Simulation summary

DFT (PBEsol) predicts that Ba₂HfZrO₆ [P4/mmm] (on the lattice of Pb2HfZrO6) has an average electron effective mass of 0.46 mₑ.
PBE+D3 gives Al₂AsSb [P4̄m2] an average electron effective mass of 0.15 mₑ.
r2SCAN+D3(BJ) gives CsAuF₂ [R3̄m] (on the lattice of CsAgF2) an average electron effective mass of 0.55 mₑ.
DFT (PBE) predicts that a sheet of ScFeCl6 (+1% biaxial strain in its plane) (remark: doubtful) has an average electron effective mass of 4.33 mₑ.